{"formula": "intermetallic SrAuGa3", "sg": "Cmcm", "xc": "r2SCAN meta-GGA", "shear modulus [GPa]": 30.7, "modulus of elasticity in tension [GPa]": 80.1, "transverse contraction ratio": 0.31, "crystal density [g/cm³]": 7.79, "bulk modulus (K) [GPa]": 68.3, "universal anisotropy factor A_U": 0.61}